{"formula": "CsRb2MnO4", "sg": "I-4", "xc": "DFT-PBEsol", "largest atomic spin magnetic moment [μB]": 1.458}